Calculated properties

r2SCAN predicts that Ga6N2P3As (space group P3m1) (+4.5% shear strain between [1-100] and [0001]) has a mean nearest-neighbour distance of 2.172 Å, a minimum first-shell distance around P of 2.283 Å and a maximum distance from P to its first-shell neighbors of 2.352 Å.
PBEsol gives cubic Pd3LaB (space group Pm-3m) (same cell size and shape as YbPd3B) (remark: doubtful) a mean nearest-neighbour distance of 2.276 Å and a mean distance between the lanthanum site and the 12 closest atoms of 2.972 Å.